DFT results

Crystal  Space group  Method  Result
RbCa<sub>2</sub>Th<sub>2</sub>Ti<sub>4</sub>VO<sub>16</sub>  P2<sub>1</sub>/c, monoclinic  r²SCAN, for its lowest face  surface formation energy per unit area 0.30 J/m^2; ionization potential of the surface 2.33 eV
TaV2Ge2C2  P-3m1  PBEsol, for its lowest face  surface formation energy per unit area 1.10 J/m^2; WF 5.43 eV